When the (101) tetragonal MnFe$_{2}$Al$_{3}$ surface [P4/mmm, #123] (5.4 Å thick film) is calculated with DFT-PBEsol, the mean nearest-neighbour (NN) spacing is 2.425 Å, the separation of the film's two opposite outermost atomic planes is 4.504 Å and the smallest interatomic separation is 2.406 Å. When the (100) surface of AuCu2Zn [I-4m2] (3.8 Å film) is calculated with DFT-r2SCAN, the mean nearest-neighbour (NN) spacing is 2.558 Å, the separation of the film's two opposite outermost atomic planes is 1.963 Å and the smallest interatomic separation is 2.524 Å. We ran DFT-PBEsol on a thin (110)-oriented layer of Y$_{4}$RuCu$_{3}$ (thickness ~7 Å, Zn replacing the outermost Cu atoms) and found that its mean nearest-neighbour (NN) spacing is 2.906 Å, its vertical distance between the top and bottom atoms is 4.939 Å and its nearest-neighbor distance between a substituted site and the rest of the film is 2.941 Å. We ran DFT-r2SCAN on the (100) tetragonal Pb$_{3}$SnSe$_{4}$ surface [I4/mmm, #139] (12.1 Å thick film) and found that its mean nearest-neighbour (NN) spacing is 2.832 Å, its separation of the film's two opposite outermost atomic planes is 9.162 Å and its smallest interatomic separation is 2.730 Å.